First-principles data

r²SCAN gives hexagonal Sc₃NiPt₂Sn₃ [P6̄2m, No. 189] a reflectivity (450 nm) of 47 %, a reflectivity (550 nm) of 49 %, a reflectivity (633 nm) of 50 % and a reflectivity (650 nm) of 52 %.